DFT results

Task: estimate the LAK on r2SCAN geometries result for an O atom (bonded to 3 In and 1 Zn; 2.37 Å from the defect) at an O vacancy holding one H (charge +1; as H on metal; the missing O was bonded to 3 In and 1 Ga; nearest metals Ga at 1.9 Å, In at 2.3 Å, In at 2.4 Å, In at 2.5 Å and In at 3.0 Å) in amorphous InGaZnO4 of low density (5.53 g/cm³) (remark: such values missed their lab check; a learned potential made the glass).
Answer: quadrupole coupling C_Q of ¹⁷O -1.53 MHz